1. CdZn5S2Se4 [P1], In substituting for Zn (site 5 of 5), 1 in 10: DFT (LDA) calculated widest gap in the density of states around E_F 0.676 eV, calculated occupied-unoccupied gap 0.000 eV
2. Cd2GeAs4 [Pnma], Cu substituting for Ge, 1 in 4: hybrid DFT (HSE06) calculated widest gap in the density of states around E_F 0.398 eV, calculated occupied-unoccupied gap 0.000 eV
3. MgHgS2 [R-3m], neutral Mg vacancy (V_Mg), supercell of 28 atoms: r2SCAN+rVV10 calculated widest gap in the density of states around E_F 1.835 eV, calculated occupied-unoccupied gap 0.000 eV
4. Ga5AlP5As [P3m1], Sn at the P position (Sn_P) (site 1 of 5), substitution level 1/15: hybrid DFT (HSE06) calculated widest gap in the density of states around E_F 1.222 eV, calculated occupied-unoccupied gap 0.000 eV